Formula & Space group & System & Method & Conduction band minimum below the vacuum level [eV] \\
\hline
KNaCu2Te2 & #164 & (11-20) facet, 6.6 Å film & HSE06 & 2.56 \\
trirutile NiSb2O6 & - & (1 0 0) facet, 4.7 Å film & r2SCAN & 6.20 \\